When MgIn2Se2S2 in R-3m, No. 166 is calculated with r2SCAN+rVV10, the density is 4.43 g/cm3, the decomposition energy (negative if stable) is 9 meV per atom and the cohesive energy per atom is 3.65 eV atom⁻¹.

We ran DFT-r2SCAN on Mg2GaPN4 in Pmn21 and found that its density is 3.88 g/cm3, its decomposition energy (negative if stable) is 34 meV per atom and its cohesive energy per atom is 4.57 eV atom⁻¹.

We ran r2SCAN+rVV10 on Mg3Ag2 in I4/mmm, No. 139 and found that its density is 5.15 g/cm3, its decomposition energy (negative if stable) is 6 meV per atom, its cohesive energy per atom is 2.52 eV atom⁻¹ and its DOS(EF) is 0.26 per eV per atom.

We ran rev-vdW-DF2 on Th2BI2 in R-3m and found that its density is 7.88 g/cm3, its decomposition energy (negative if stable) is -27 meV per atom and its DOS(EF) is 0.48 per eV per atom.

We ran DFT-r2SCAN on CaRh6B4 in P6/mmm, No. 191 and found that its density is 7.66 g/cm3, its decomposition energy (negative if stable) is 68 meV per atom, its cohesive energy per atom is 5.87 eV atom⁻¹ and its DOS(EF) is 0.29 per eV per atom.

When Hg2ReO5 in P-1, No. 2 is calculated with r2SCAN+rVV10, the density is 7.99 g/cm3, the decomposition energy (negative if stable) is 6 meV per atom and the cohesive energy per atom is 4.16 eV atom⁻¹.

When NiSb2O6 in P4_2/mnm, No. 136 is calculated with r2SCAN+U, the density is 6.58 g/cm3 and the decomposition energy (negative if stable) is -163 meV per atom.

We ran r2SCAN+rVV10 on La3Sb2S in P-3m1, No. 164 and found that its density is 6.10 g/cm3, its decomposition energy (negative if stable) is 31 meV per atom, its cohesive energy per atom is 5.36 eV atom⁻¹ and its DOS(EF) is 0.35 per eV per atom.

When PbHgSe in Cmme, No. 67 is calculated with DFT (LDA), the density is 10.32 g/cm3, the decomposition energy (negative if stable) is 60 meV per atom and the DOS(EF) is 0.10 per eV per atom.

We ran DFT-r2SCAN on TiNb5 in Cmmm, No. 65 and found that its density is 7.94 g/cm3, its decomposition energy (negative if stable) is 20 meV per atom, its cohesive energy per atom is 6.12 eV atom⁻¹ and its DOS(EF) is 1.47 per eV per atom.

When SrCoAl4 in Pmma, No. 51 is calculated with DFT-r2SCAN, the density is 3.75 g/cm3, the decomposition energy (negative if stable) is 26 meV per atom, the cohesive energy per atom is 3.84 eV atom⁻¹ and the DOS(EF) is 0.36 per eV per atom.

We ran DFT-r2SCAN on Hf3SiO8 in P-43m, No. 215 and found that its density is 9.20 g/cm3, its decomposition energy (negative if stable) is 69 meV per atom and its cohesive energy per atom is 7.43 eV atom⁻¹.

When chalcopyrite BeSnAs2 in I-42d, No. 122 is calculated with r2SCAN+rVV10, the density is 5.24 g/cm3, the decomposition energy (negative if stable) is -77 meV per atom and the cohesive energy per atom is 3.62 eV atom⁻¹.

When TbPd2Si2 in I4/mmm, No. 139 is calculated with DFT-r2SCAN, the density is 8.37 g/cm3, the decomposition energy (negative if stable) is -69 meV per atom and the DOS(EF) is 0.42 per eV per atom.

We ran DFT-r2SCAN on Ba3Mo2O9 in R-3c, No. 167 and found that its density is 6.02 g/cm3, its decomposition energy (negative if stable) is 8 meV per atom and its cohesive energy per atom is 5.86 eV atom⁻¹.

When Rh3Cu in I4/mmm, No. 139 is calculated with DFT-r2SCAN, the density is 11.67 g/cm3, the decomposition energy (negative if stable) is 30 meV per atom, the cohesive energy per atom is 5.02 eV atom⁻¹ and the DOS(EF) is 1.13 per eV per atom.

When Zr6Co2N in P2_1/c, No. 14 is calculated with DFT-r2SCAN, the density is 6.94 g/cm3, the decomposition energy (negative if stable) is 39 meV per atom, the cohesive energy per atom is 5.94 eV atom⁻¹ and the DOS(EF) is 0.75 per eV per atom.

We ran DFT-r2SCAN on CaGeO3 in P-1, No. 2 and found that its density is 3.96 g/cm3, its decomposition energy (negative if stable) is 21 meV per atom and its cohesive energy per atom is 5.41 eV atom⁻¹. Measurements on it find a density of 3.75 g/cm³ (wollastonite type).

We ran DFT-r2SCAN on CsSrBr3 in Pnma, No. 62 and found that its density is 3.72 g/cm3, its decomposition energy (negative if stable) is -1 meV per atom and its cohesive energy per atom is 3.59 eV atom⁻¹.

When Gd4TiO4Se4 in C2/m, No. 12 is calculated with DFT-r2SCAN, the density is 6.85 g/cm3, the decomposition energy (negative if stable) is -17 meV per atom and the cohesive energy per atom is 6.14 eV atom⁻¹.

When B2 HfRu in Pm-3m, No. 221 is calculated with DFT-r2SCAN, the density is 13.77 g/cm3, the decomposition energy (negative if stable) is -289 meV per atom, the cohesive energy per atom is 7.19 eV atom⁻¹ and the DOS(EF) is 0.17 per eV per atom.

We ran r2SCAN+rVV10 on tetradymite-type Sb2Te2Se in R-3m, No. 166 and found that its density is 6.18 g/cm3, its decomposition energy (negative if stable) is -12 meV per atom and its cohesive energy per atom is 2.86 eV atom⁻¹.

We ran DFT-r2SCAN on Pd5CdAs in P4/mmm, No. 123 and found that its density is 10.51 g/cm3, its decomposition energy (negative if stable) is -46 meV per atom and its DOS(EF) is 0.30 per eV per atom.

When CrTiTaO6 in P4_2nm, No. 102 is calculated with DFT-r2SCAN, the density is 6.50 g/cm3, the decomposition energy (negative if stable) is 1 meV per atom and the cohesive energy per atom is 6.68 eV atom⁻¹.